With r2SCAN+rVV10, we obtain for the band of the twist of CH2 bonded to C and two Mo (mixed with the twist of CH2 bonded to C and three Mo; rock of CH2 bonded to C and two Mo; one mode per cell) at the reacting site after the step Et* → CH2=CH2* + H* (earlier: Et is adsorbed alone) on clean Mo(110) surface (1.1 nm² cell) (remark: such values missed their lab check in r2SCAN+rVV10; the product may have lower forms) a harmonic normal-mode frequency of 1128 cm-1.
Calculations on the band of the antisymmetric Hf-Cl stretch of Cl bonded to Hf (one mode per cell) at the reacting site after the step Hf-O-H* + HfCl4 → Hf-O-HfCl3* + HCl (earlier: HfCl4 binds at O-H and loses Cl as HCl, then H2O replaces the grafted group's Cl with OH, releasing HCl (three times)) on α-cristobalite SiO2(101) surface with 4.9 single silanol groups per nm² (1.6 nm² cell) with r2SCAN+rVV10 (remark: such values missed their lab check in r2SCAN+rVV10; the product may have lower forms; less sure, as it couples to atoms that were held) yield a harmonic normal-mode frequency of 312 cm-1.
With DFT (PBEsol), we obtain for the band of the in-plane vibration of H bonded to three Ru (the lower in wavenumber of 2 such; one mode per cell) at the reacting site after the step Pt(MeCp)Me3 → C9H15Pt* + H* (Pt(MeCp)Me3 dissociates at a C-H bond of the ring's methyl) on Ru(0001) + 1/4 ML O (hcp hollows, 2×2) (1.0 nm² cell) (remark: such values missed their lab check in r2SCAN+rVV10; the product may have lower forms) a harmonic normal-mode frequency of 749 cm-1.
Calculations on the band of the rock of CH3 bonded to N (the highest in wavenumber of 4 such; one mode per cell) at the reacting site after the step SiMe3(NMe2) → SiMe3* + NMe2* on clean Al(111) surface (1.1 nm² cell) with r2SCAN+rVV10 (remark: such values missed their lab check in r2SCAN+rVV10; the product may have lower forms) yield a harmonic normal-mode frequency of 1259 cm-1.
Calculations on the band of the O-H stretch of hydrogen-bonded OH bonded to two Al (the 2nd highest in wavenumber of 4 such; one mode per cell) at the reacting site after the step O-H* + (O)2HfCl2* → (O)3HfCl* + HCl (earlier: HfCl4 binds at O-H and loses Cl as HCl, then the grafted group loses Cl as HCl to another O-H) on hydroxylated α-Al2O3(0001) (15.3 bridging OH/nm²) (1.4 nm² cell) with r2SCAN+rVV10 (remark: such values missed their lab check in r2SCAN+rVV10; the product may have lower forms) yield a harmonic normal-mode frequency of 3768 cm-1 and a harmonic freq. (deuterated, H → D) of 2740 cm-1.
Calculations on a gain peak (mostly the antisymmetric C-H stretch of CH3 bonded to Si) in the infrared difference spectrum (after less before, reacting groups only, field normal to the surface, 20 cm-1 line width) of the step O-H* + SiMe3(NMe2) → O-SiMe3* + HNMe2 on AlN(10-10), with one OH on each top Al and one H on each top N (0.9 nm² cell) with r2SCAN+rVV10 (remark: the product may have lower forms) yield a harmonic normal-mode frequency of 3083 cm-1.
Calculations on the Cu–Si complex (Cu_Ga–Si_Ga) in zinc-blende gallium arsenide (F-43m) (charge -1, Cs symmetry, local vibrational mode: the 3rd highest of 3) with PBEsol at r2SCAN's lattice yield a harmonic frequency calculated in the 64-atom host supercell with one k-point of 352 cm-1.
Calculations on the H–H complex (H_i–H_i) in CuAu-I ordered In0.5Ga0.5As (In and Ga in alternate (001) planes (the real alloy is mostly random), charge 0, Cs symmetry, local vibrational mode: the 3rd highest of 4, mainly a rattling of the whole H2 molecule) with RPBE at r2SCAN's lattice yield a harmonic frequency calculated in the 64-atom host supercell with one k-point of 625 cm-1.